DFT results

ωB97X-D3(BJ) run on ligand redistribution InCl3(g) + AlI3(g) → InCl2I(g) + AlClI2(g) finished: length of the reacting In–Cl bond in the first reactant = 2.28 Å, Mayer bond order of the reacting In-Cl bond in the first reactant = 1.06, Hirshfeld charge of In in the first reactant = 0.67 e, Al–I bond length (reacting bond, second reactant) = 2.43 Å, Mayer bond order of the reacting Al-I bond in the second reactant = 1.29, q(Al) (Hirshfeld, second reactant) = 0.35 e
ωB97M-V//PBE0-D3(BJ) run on gas-phase reaction Ni(CO)3(thf) → Ni(CO)3 + THF, thf: tetrahydrofuran (remark: this method missed its lab check) finished: DH_298 (bond dissociation enthalpy) = 33.9 kJ mol⁻¹, ΔG (298 K, 1 bar) = -11 kJ mol⁻¹, ΔG (500 K, 1 bar) = -44 kJ mol⁻¹, ΔG (700 K, 1 bar) = -77 kJ mol⁻¹
transition-state theory on r2SCAN+rVV10 run on otherwise clean Si(001)-2×1 in which the first atom's dimer partner is one Sn atom, reaction H* + H* → H2(g) (recombinative desorption) at neighbouring atoms of two dimers in one row (Si-H and Si-H), 2.36 nm² cell (remark: this method missed its lab check on barriers) finished: log10[k(400 °C)/s⁻¹] = -1.6, log10[k(600 °C)/s⁻¹] = 1.8, log10[k(800 °C)/s⁻¹] = 4.0, log10[k(1000 °C)/s⁻¹] = 5.4
HSE06 ΔSCF on r2SCAN geometries run on amorphous Ga-Zn oxide (Ga:Zn = 1:5), Ga atom (with a share of the trapped electrons; neighbours O at 1.82, 1.89 and 2.00 Å; nearest metal Zn at 2.39 Å; 3.39 Å from the defect) at interstitial H (charge -1; as a hydroxyl; nearest metals Ga at 2.4 Å, Zn at 2.5 Å, Zn at 2.5 Å, Zn at 2.6 Å and Zn at 3.0 Å) (remark: not checked against measurements; a learned potential made the glass; it may ionize in a larger cell; metals trap two of the electrons, and in HSE06 such forms are almost never as stable as charge +1; includes a lasting rearrangement of the glass; without the cell's charged background, about 0.2 eV higher per unit of positive charge) finished: core-electron binding energy shift ΔCEBE of Ga 2p from the Ga mean in the defect-free film = -0.71 eV
scalar-relativistic r2SCAN run on an isolated pair of neutral Cl and Xe atoms, lowest electronic state found, relative to the separate atoms (remark: not checked against measurements) finished: interatomic potential energy U(r) at r = 0.6 Å = 968.7 eV, interatomic potential energy U(r) at r = 0.7 Å = 585.9 eV, interatomic potential energy U(r) at r = 0.8 Å = 376.9 eV, interatomic potential energy U(r) at r = 0.9 Å = 254.8 eV, interatomic potential energy U(r) at r = 1 Å = 175.6 eV, interatomic potential energy U(r) at r = 1.1 Å = 122.1 eV
r2SCAN run on amorphous 1:1:2 indium-gallium-zinc oxide, Zn atom (bonded to 4 O; to 5 O without the defect; 2.35 Å from the defect) at an O vacancy (charge 0; the missing O was bonded to 1 In, 1 Ga and 2 Zn; nearest metals Ga at 1.7 Å, Zn at 1.7 Å, In at 1.8 Å, Zn at 2.3 Å and In at 3.4 Å) (remark: not checked against measurements; a learned potential made the glass; with the core hole its sign may differ) finished: initial-state contribution to the Zn 1s binding energy shift from the average over Zn atoms in the defect-free film = 0.33 eV, initial-state chemical shift of the Zn 1s XPS binding energy from the same atom's defect-free value = 0.50 eV
B2GP-PLYP-D3(BJ)//ωB97X-D3(BJ) run on gas-phase dissociative electron attachment e⁻ + Ta(OEt)3 → Ta(OEt)2⁻ + OEt (remark: not checked against measurements; a ground state's spin is unsure; spin-contaminated; a structure keeps a stray imaginary mode) finished: thermodynamic energy threshold E_thr at 0 K = 4.70 eV
transition-state theory on optB88-vdW//r2SCAN+rVV10 run on OH-terminated amorphous TiO2 (4.1 OH nm⁻²), tetrakis(dimethylamido)hafnium adsorbed on a full inhibitor layer of bis(dimethylamino)dimethylsilane (bound by SiMe2(NMe2)2 + H* → SiC4H12N* + C2H7N; 2.0 per nm²), 1.46 nm² cell (remark: not checked against measurements; one patch of a glass that a learned potential made; with estimated vibrations) finished: Arrhenius Ea for molecular desorption at 250 °C = 1.05 eV, log10(k_des/s⁻¹) for molecular desorption at 150 °C = 6.6, log10(k_des/s⁻¹) for molecular desorption at 250 °C = 9.0, log10(k_des/s⁻¹) for molecular desorption at 350 °C = 10.6